Simulation summary

amorphous phase of In-Ga-Zn-O with 3:1:1 cation stoichiometry, In atom (bonded to 5 O; to 6 O without the defect; 3.01 Å from the defect) at an O vacancy with one H 3.9 Å away (charge +1; as H on metal; the missing O was bonded to 1 In and 3 Zn; the metals nearest to the vacant site are Zn at 2.0 Å, Zn at 2.1 Å, Zn at 2.4 Å, In at 2.5 Å and In at 3.0 Å) by HSE06 on r2SCAN geometries (remark: such values missed their lab check, which had only other elements; a learned potential made the glass; the sign means little, as η is near 1) → ¹¹⁵In quadrupole coupling C_Q (eQV_zz/h) -247 MHz
bare (110)-oriented tungsten surface, surface W atom (bonded to 10 W, and to C of the adsorbate; level with the adsorbate-free surface's top heavy atom; one of 3 alike) beside the adsorbed product of the step Ru(dmbd)(CO)3 → Ru(dmbd)(CO)2* + CO* (dmbd = 2,3-dimethylbutadiene), at a coverage of 0.88/nm² by r2SCAN on r2SCAN+rVV10 geometries (remark: the product may have lower forms) → atoms-in-molecules (AIM) charge on W in the ground state 0.36 e, Bader atomic charge q(W) in the core-hole final state, hole charge counted -0.25 e, initial-state ΔBE(W 4f7/2) range across like atoms (max − min) 0.19 eV
a-In-Ga-O (cation ratio In:Ga = 2:1), O atom (bonded to 2 In and 2 Ga; 3.91 Å from the defect) at an O vacancy holding two H (charge +2; as one H on metal and a hydroxyl; the missing O was bonded to 4 In; nearest metals In at 2.1 Å, In at 2.2 Å, In at 2.5 Å, In at 2.6 Å and Ga at 3.6 Å) by HSE06 on r2SCAN geometries (remark: such values missed their lab check; a learned potential made the glass) → ¹⁷O quadrupolar coupling constant C_Q -2.86 MHz
cobalt substituted for ruthenium at the coincidence interface of RuAl(110) and oxygen-terminated alpha-quartz SiO₂(0001), Γ = 1/1.26 atoms/nm², 10:6 interface supercell, twisted by 0°, SiO₂ lattice strained 1.1% and -1% by DFT (PBEsol) (remark: not checked against measurements; an idealized interface, with no sites tried inside the SiO2; the partner has distorted; the interface was relaxed in a higher electronic state) → impurity segregation energy at the most favourable site with respect to a substitutional lattice site in bulk RuAl (negative = exothermic) -0.55 eV
WF6 adsorbed on bare 4H-SiC(11-20), coverage 0.93 per nm², reacted: split into WF4 (on C and Si) and 2 × F (on Si), 2 W-F bonds opened by HSE06-D3//r2SCAN+rVV10 (remark: the same calculation in r2SCAN+rVV10 missed its lab check; other products may be lower) → energy of reactive adsorption from the gas phase, negative for exothermic adsorption -5.00 eV
monoclinic hafnium oxide, hydrogen–niobium complex (Hᵢ–Nb_Hf), charge -1, C1 symmetry, local vibrational mode: the highest of 3, mainly a stretch of Nb-H by RPBE at r2SCAN's lattice → harmonic wavenumber ν̃ 1712 cm-1
polar orthorhombic (Pca21) Hf0.5Zr0.5O2 with Ga on 6.25% of the cation sites and P on 6.25% of the cation sites, stress-free, one quasi-random Hf14Zr14Ga2P2O64 cell, single domain, axis 1 the long one and 3 along the polarization as counted from fluorite by DFT-LDA (remark: not checked against measurements; functionals disagree widely) → piezo coefficient d33 -0.9 pm/V, thin-film piezoelectric coefficient d33,f along c, substrate-clamped -2.32 pm/V
HfZrO4 (Pc), La on Zr's site next to Ti on Hf's site, an ordered alloy, in its lowest form at each charge by r2SCAN meta-GGA (remark: the supercell may bias an open shell's anisotropy; not checked against measurements) → minimum principal component of the elastic dipole tensor, charge state -2, Fermi level at the valence band maximum (positive for expansion) 11.6 eV, middle eigenvalue of the elastic dipole tensor, charge state -2, EF at the valence band maximum (positive for lattice expansion) 16.5 eV, largest elastic dipole eigenvalue at charge -2, Fermi energy at the valence-band maximum (positive if the lattice expands) 25.2 eV
c-indium oxide, silicon–molybdenum complex (Si_In–Mo_In), charge +2, C1 symmetry, local vibrational mode: the 4th highest of 4 found about its light atoms by r2SCAN meta-GGA (remark: its lab check passed, but had no case like this) → harmonic wavenumber ν̃ 694 cm-1, ω_harm (defect ²⁸Si → ³⁰Si) 689 cm-1
unsupported 6-cation-layer (001) slab cleaved from ferroelectric o-HfO₂ (Pca21), polar axis [001], (1×2) slab, 2 OH⁻/H⁺ adsorbed on the positive/negative faces and 1 Hf-site Ti per 52 Å² cell, dopants in the first cation layer of the positively polarized face by r2SCAN+rVV10 (remark: not checked against measurements) → average change in bond vectors upon doping, cation layer 1 counted from the polarization-positive face 0.09 Å, average change in bond vectors upon doping, cation layer 2 counted from the polarization-positive face 0.03 Å, average change in bond vectors upon doping, cation layer 3 counted from the polarization-positive face 0.01 Å, average change in bond vectors upon doping, cation layer 4 counted from the polarization-positive face 0.00 Å, average change in bond vectors upon doping, cation layer 5 counted from the polarization-positive face 0.00 Å, average change in bond vectors upon doping, cation layer 6 counted from the polarization-positive face 0.00 Å
wurtzite aluminum nitride (P6₃mc, No. 186), vacancy–lithium complex (V_N–Li_Al), charge -2, spin 1/2, about Cs symmetry, nucleus: N with 4 Al at 1.86 to 1.94 Å, 4.79 Å from the atom with the most spin, mean of 2 alike by PBEsol on HSE06 geometries → isotropic hyperfine parameter A_iso of ¹⁴N 22.3 MHz, nitrogen-14 anisotropic hyperfine parameter (A∥ − a)/2 1.76 MHz, ¹⁴N quadrupole coupling constant e²qQ/h 0.15 MHz, N↑ − N↓ in the atom's Voronoi cell 0.047 electrons
α-quartz-type SiO₂(101̄0) with a vicinal silanol density of 7.6 per nm², surface O atom (bonded to Si, and to Si of the adsorbate; accepting an H bond from O; 0.2 Å below the adsorbate-free surface's top heavy atom) beside the adsorbed product of the step O-H* + SiH3(NiPr2) → O-SiH3* + HNiPr2, at a coverage of 0.76/nm² by r2SCAN+rVV10 (remark: the product may have lower forms) → O–Si bond length 1.63 Å, r(O_surf–Si_ads) 1.67 Å, r(H···A) as hydrogen-bond acceptor from O–H 1.78 Å
glassy CaMgSi₂O₆, one Ar atom, lowest-energy solute site in one amorphous cell, centred 2.59 Å from the nearest atom of the solute-free host, minimum solute–host separation r(Ar–O) = 2.83 Å by r2SCAN+rVV10 (remark: not checked against measurements; a learned potential made the glass) → ΔE_sol (free gas → dissolved state, negative if exothermic) 0.28 eV, vibrational zero-point contribution to the solution energy E_sol 0.03 eV
Mo(110) with no preadsorbed species, band of the symmetric N-C stretch of CH3 bonded to N (one mode per cell) at the reacting site after the step SiMe3(NMe2) → SiMe3* + NMe2*, cell area 1.1 nm² by rev-vdW-DF2 (remark: the product may have lower forms) → average interatomic distance in the bonds that stretch 1.473 Å
H interstitial in amorphous In-W-Zn-O (In:W:Zn = 3:1:2), charge +1, hydroxyl O bonded to In at 2.10, 2.20 and 2.45 Å, next O at 1.87 Å from H by r2SCAN meta-GGA (remark: a learned potential made the glass; this method's wavenumbers just missed their lab check) → ω(O-H), harmonic stretch 3639 cm-1, O–H distance 0.970 Å, Bader charge on H 0.61 e
clean RuAl(110) surface, ordered monolayer of the carboxylic acid C5H10O2 (R-COOH → RCOO* + ½ H2, R = butyl) by BEEF-vdW on rev-vdW-DF2 geometries (remark: not checked against measurements; r2SCAN+rVV10's magnetism here may be an artefact; a small difference, which magnifies errors) → ΔE per added molecule (3.19 → 3.99 molecules/nm², ΔE < 0 favorable) -1.1 eV, ΔE per added molecule (3.99 → 5.32 molecules/nm², ΔE < 0 favorable) -0.8 eV